scalar-relativistic r2SCAN predicts that the Al + La system (two neutral atoms in free space) (lowest state found, E(AB) − E(A) − E(B)) (remark: not checked against measurements) has a two-body interaction energy at 0.25 Å separation of 7722.8 eV, a two-body interaction energy at 0.3 Å separation of 5135.4 eV, a two-body interaction energy at 0.35 Å separation of 3510.6 eV, a two-body interaction energy at 0.4 Å separation of 2451.6 eV, a two-body interaction energy at 0.45 Å separation of 1767.5 eV and a two-body interaction energy at 0.5 Å separation of 1316.2 eV.
DLPNO-CCSD(T)/CBS//B3LYP-D4 plus ωB97M-V/SMD solvation gives the aqueous reaction NH2OH + SiH2(GeH3)2 → SiH2(GeH3)(ONH2) + GeH4 (undissociated molecules at 1 mol/L in pure water, no explicit solvent) (remark: checked against only a few measurements) a Gibbs free energy change for the reaction at 25 °C of -47.1 kJ mol⁻¹.
ωB97M-V/SMD//B3LYP-D4 gives the aqueous cleavage of the Zr-N bond of Zr(OH)3-NHZr(OH)3 (a cluster model of the oxidised surface of a nitride of Zr) by HCl (3 further explicit waters, etchant at 1 mol/L, its parts already together, a path on which the metal first binds the new group) (remark: this method missed its lab check; includes the metal's uptake of water; the metal may hold too few waters; forms with a further bridge, which can be much lower, were left out) a relative electronic energy of the pre-reactive complex (separated reactants set to zero) of -244.7 kJ mol⁻¹, a ΔE_elec of TS1 (Zr-Cl formation) vs. separated reactants of -215.7 kJ mol⁻¹, an electronic energy of the intermediate (bond intact, new non-water ligand on the metal) relative to separated reactants of -252.3 kJ mol⁻¹ and a ΔE_elec of the product complex vs. separated reactants of -290.4 kJ mol⁻¹.
r2SCAN+rVV10//rev-vdW-DF2 predicts that the reaction Al(CH3CH(CH2)CH3)2I* → Al(CH3CH(CH2)CH3)2* + I* on Al-terminated γ-TiAl(110) (remark: the same calculation in rev-vdW-DF2 missed its lab check; only an estimate, as no saddle converged; the slab's lower magnetic state isn't used) has an activation energy from the adsorbed reactant of 0.06 eV and a transition-state energy relative to the gas-phase reactant of -1.62 eV.
r2SCAN-D4//ωB97X-D3(BJ) gives gaseous RuH2(CO)4 (name: tetracarbonyldihydridoruthenium) (remark: not checked against measurements) a vertical ionization energy of 9.91 eV, an adiabatic ionisation potential (AIP) for forming the rearranged cation of 8.31 eV, an adiabatic electron affinity of 0.61 eV and a vertical detachment energy (VDE) of the anion of 1.69 eV.
ωB97M-V//ωB97X-D3(BJ) gives gaseous Ru(tBu-dad)⁺ (cation of: (1,4-di-tert-butyl-1,4-diazabutadiene)ruthenium) a 2S+1 (ground state) of 2.
LAK on r2SCAN geometries predicts that cubic SiC (3C, F-43m) with 3.12% of the carbon atoms replaced by bismuth (1.5×10²¹ cm⁻³) (periodically repeated neutral dopants, lattice constants fixed at the undoped r2SCAN values, no SOC) (remark: not checked against measurements; the valence band edge is ill-defined) has a ΔE on doping of the lowest split VBM level of -0.406 eV, a spectral weight (SW) of the lowest of the levels split from the top of the valence band of 58 %, a doping shift ΔE_v of the second-lowest-energy component of the split VB edge of 0.669 eV and a spectral weight in the next-to-lowest level arising from valence band edge splitting of 38 %.
LAK on r2SCAN geometries gives an O atom (bonded to 1 In, 2 Ga and 1 Zn; 3.02 Å from the defect) at interstitial H (charge +1; as a hydroxyl; nearest metals Zn at 2.4 Å, Zn at 2.5 Å, Zn at 2.7 Å, Ga at 3.1 Å and Ga at 3.1 Å) in amorphous mixed oxide of indium, gallium and zinc in the atomic proportions 1:2:1 (remark: such values missed their lab check; a learned potential made the glass) a nuclear quadrupole coupling constant C_Q of ¹⁷O of -0.52 MHz.
ωB97M-V//r2SCAN+rVV10 predicts that HCl on fluorinated wurtzite ZnO(10-10) with 11.9 F/nm² (coverage 0.75 per nm², reacted: split into Cl (on Zn) and H (on O), 1 Cl-H bond opened) (remark: not checked against measurements; the surface is metastable, as it has a lower form; other products may be lower) has a reactive adsorption energy from the gas (negative if exothermic) of -1.72 eV.
ωB97M-V//ωB97X-D3(BJ) predicts that the splitting of RuCl(NH2)⁺ in vacuum into neutral RuCl and the NH2 cation (remark: not checked against measurements) has a D(0 K) of 5.50 eV.
DFT (r2SCAN) gives a Ga atom (with a share of the trapped electrons; neighbours O at 1.84, 1.90 and 1.99 Å; nearest metal In at 2.53 Å; 2.38 Å from the defect) at interstitial H (charge -1; as a hydroxyl; nearest metals Ga at 2.4 Å, Ga at 2.4 Å, Zn at 2.5 Å, In at 3.1 Å and In at 3.2 Å) in amorphous InGaZnO4 (cooled at 3 K/ps) (remark: not checked against measurements; a learned potential made the glass; metals trap two of the electrons, and in HSE06 such forms are almost never as stable as charge +1; includes a lasting rearrangement of the glass; without the cell's charged background, about 0.2 eV higher per unit of positive charge; with the core hole its sign may differ) a Ga 1s XPS binding energy shift (initial-state approximation) referenced to the mean of all Ga sites in the defect-free film of 0.19 eV and an initial-state ΔBE(Ga 1s) vs. the same atom without the defect of 0.38 eV.
optB88-vdW//rev-vdW-DF2 gives cyclo[C(CHC)CCHCHCH] adsorbed on Ir(111) (remark: the same calculation in rev-vdW-DF2 missed its lab check) a formation energy w.r.t. CH4(g) + H2(g) of 7.44 eV.
DFT (r2SCAN) predicts that an O atom (bonded to 1 Ga and 3 Zn; 2.92 Å from the defect) at an O vacancy (charge 0; the missing O was bonded to 4 Zn; nearest metals Zn at 1.5 Å, Zn at 1.5 Å, Zn at 1.8 Å, Ga at 2.9 Å and Zn at 3.0 Å) in amorphous GaZnO_x (Ga/Zn = 1/2) (remark: such values missed their lab check; a learned potential made the glass) has a nuclear quadrupole coupling constant C_Q of ¹⁷O of 2.66 MHz and an asymmetry parameter of the nuclear quadrupole interaction of 0.39.
hybrid DFT (HSE06) predicts that a substitutional Ge impurity at the N site (Ge_N) in aluminum nitride (charge 0, spin 1/2, about C1 symmetry, nucleus: Al with 3 N at 1.85 to 1.89 Å and 1 Ge at 2.27 Å, 2.27 Å from the atom with the most spin) (remark: the isotropic part lacks core polarization) has an isotropic component of the aluminum-27 hyperfine interaction of 74.6 MHz and a ²⁷Al anisotropic hyperfine constant b (A∥ = a + 2b) of 14.1 MHz.
LDA on r2SCAN+rVV10 geometries gives H in place of O at the 180° domain wall on (010) in polar orthorhombic (Pca21) Hf0.5Zr0.5O2 (with the tetragonal pattern reversed and the polar layers in register, which is locally Pbca, cations ordered in planes that alternate along c, charge +1, defect at (0.25, 0.75, 0.25) of the non-polar parent's cell, 3-fold O site, one defect per 53 Å² of wall, wall moving with oxygen crossing the cation plane) (remark: not checked against measurements; uncorrected for its images' field, which can attract the wall) a ΔE‡ of the domain-wall step through the defect, easier direction of 0.729 eV, an activation energy for the domain wall to step through the defect (harder direction) of 0.816 eV, an E_a for domain-wall motion past the defect (overall, easy direction) of 0.892 eV and a highest overall energy barrier for domain-wall motion past the defect in the harder direction of 0.897 eV.
ωB97X-D3(BJ) gives the post-reaction complex for the gas-phase ligand metathesis ZrF4 + AlI3 → ZrF3I + AlFI2 (in the singlet electronic state) an entropy with respect to the infinitely separated reactants (298 K, 1 bar) of -159.7 J/(mol K), a fluorine–aluminum interatomic distance for the additional bond joining the reactants of 1.79 Å, a Mayer bond order of the additional F–Al bond between the two reactants of 0.66 and a net charge of the first reactant fragment from Hirshfeld population analysis of -0.06 e.